Simulation summary

amorphous In-Ga oxide (In:Ga = 1:5), Ga atom (bonded to 4 O; 3.57 Å from the defect) at an O vacancy holding one H (charge +1; as H on metal; the missing O was bonded to 3 Ga; nearest metals Ga at 1.8 Å, Ga at 1.9 Å, Ga at 2.2 Å, Ga at 3.6 Å and Ga at 3.8 Å) | HSE06 on r2SCAN geometries (remark: such values missed their lab check; a learned potential made the glass) | ⁷¹Ga C_Q: 18.2 MHz